## isolated Nb atom adsorbed at the B-type ledge of Ir(111) (triangular microfacet geometry)
r²SCAN+rVV10 results
distance to the nearest Ir atom (at the step's foot): 2.51 Å
Bader charge (at the step's foot): 1.34 e
magnitude of its Hirshfeld spin moment (at the step's foot): 0.00 μB